Simulation summary

- ZrGeO4 in I-4m2, Nb substituting for Zr, 1 in 5: LDA cell length a 3.790 Å, unit cell dimension c 10.15 Å, mean distance between the dopant and its 6 nearest neighbours 2.002 Å, volume change per atom -0.384 %
- RuNiGe2(100) slab in P21, 4.8 Å film: r2SCAN+rVV10 work function Φ 4.6 eV
- wurtzite Si0.5Ge0.5(11-20) slab, 11.9 Å film, hydrogen-capped: HSE06@PBE calculated electronic band gap 1.8 eV; vs measured: Si0.5Ge0.5 (alloy, amorphous): optical gap 1.43 eV (film, hydrogenated a-Si,Ge:H, about 50 at.% Ge, magnetron sputtered, Tauc plot)
- GeSc2SeTe3 in Imm2, (010) surface, 5.7 Å film: PBEsol (remark: doubtful: it includes the strain energy of another functional's geometry) surface energy per unit area 0.3 J m⁻²
- In2Al3P5 in Imm2, (100) surface, 6.0 Å film: HSE06 calculated electronic band gap 1.2 eV
- ilmenite-type magnesium metasilicate: SevenNet-0 (machine-learned potential) single-crystal elastic constant C44 86.22 GPa, polycrystalline Poisson's ratio ν (Hill average) 0.248, longitudinal sound speed in the polycrystalline material 9.455 km/s, polycrystalline shear wave velocity 5.470 km/s, elastic Debye temperature θ_D 866.5 K; vs measured: C44 106 GPa (ilmenite structure, 298 K), Poisson's ratio 0.24 (akimotoite), longitudinal speed of sound 10.1 km/s (akimotoite), transverse speed of sound 5.9 km/s (ilmenite, 298 K, VRH aggregate from single-crystal moduli), Debye temperature 943 K (ilmenite, from elastic constants, from room-temperature mean sound velocity)
- ordered Ta0.5Nb0.5N in P-6, C_{N} defect, 5.56% C: PBEsol density of states within about 0.4 eV of the Fermi energy 0.101 states/eV per atom
- ordered ZnS0.25Se0.5Te0.25 in P3m1: PBE calculated minimum direct band gap 0.328 eV
- rock-salt magnesium monoxide, V_{Mg} (q = 0) defect, 32-atom cell, Mg-rich: LDA (remark: doubtful: it includes the strain energy of another functional's geometry) energy of formation 9.1 eV
- ordered Si0.5Sn0.5 in Fm-3m: PBE cell volume per atom 23 Å^3/atom
- ordered Hf0.5Ti0.5Se2 in P-3m1, Bi_{Se} defect (next to 3 Ti), 1 in 16: PBE+D3(BJ) (remark: doubtful: the average over energy may be far from the value at the Fermi level itself, and can even change the other way) density of states within about 0.4 eV of the Fermi energy 0.369 states/eV per atom
- CaZnF4(001) slab in I41/a, 8.4 Å film: PBE avg. NN distance r_NN 2.005 Å, distance between the top and bottom atomic planes of the slab 7.517 Å, minimum distance between any two atoms 1.923 Å